Simulation summary

| Formula | Case | Theory | Remark | Energy (enthalpy) relative to AbBcA BaCcB stacking [meV per unit cell] | Interlayer spacing between the facing atomic planes [Å] |
|---|---|---|---|---|---|
| bilayer of α-In2Se3-type In2S3 (fourfold side up) on α-In2Se3-type In2S3 (fourfold side down) midway between AbBcA BaCcB and AbBcA CbAaC stacking | out-of-plane pressure of 1 GPa, stacking labeled bottom to top, anions in uppercase | LDA | not checked against measurements; a layer's own planes slip at some shifts, so it may keep its form only by symmetry | 34.66 | 2.764 |